First-principles data

r2SCAN ΔSCF on r2SCAN+rVV10 geometries gives a surface Mo atom (bonded to 2 O and 10 Mo, and to O and N of the adsorbate; 0.9 Å below the adsorbate-free surface's top heavy atom) beside intact adsorbed N2O on Mo(110)-(2×1)-O (θ = 1/2, 3-fold hollow sites) (coverage 0.89 per nm²) (remark: at best metastable, as a reacted form is lower) a core-level Mo 3d5/2 binding energy (from the Fermi level, calibrated to one measured line) of 228.57 eV, a core-level Mo 3d5/2 binding-energy shift (relative to the substrate's own line) of 0.68 eV, an initial-state part of the Mo 3d5/2 shift (relative to the substrate's own line) of 0.82 eV and a final-state (screening) part of the Mo 3d5/2 shift (relative to the substrate's own line) of -0.14 eV.